We ran HSE06 on SrOsIrSe6 (strontium osmium iridium selenide) (#149) and found that its K0 is 85 GPa.
We ran r²SCAN on Y2TeS (#160) and found that its K0 is 79 GPa.